First-principles data

Task: estimate the PBE+U result for tetragonal Sr₂CaHf₂O₇ [I4mm] (lattice parameters set to Sr₂CaTi₂O₇ values).
Answer: mean electron effective mass 0.46 m_e

Task: estimate the r2SCAN meta-GGA result for monoclinic Ru₂Rh [C2/c] (under uniaxial strain of -2.4% in the [001] direction).
Answer: lattice constant a 8.097 Å, lattice constant b 4.715 Å, lattice constant c 4.954 Å, density 12.53 g/cm³, mean distance to the nearest neighbour 2.600 Å and shortest distance from Ru to its first shell of neighbours 2.599 Å